{"compound": "Ta2SiSe2", "system": "free-standing 2D crystal", "method": "DFT (PBEsol)", "mean distance to the nearest neighbour [Å]": 2.548, "height between the outermost atoms [Å]": 6.105, "lattice constant a [Å]": 3.561, "mean distance from the Se site to its 3 nearest neighbours [Å]": 2.635}
{"compound": "trigonal MgCd2Zn5Te8", "space_group": "P3m1", "method": "MS2", "computed band gap [eV]": 1.16}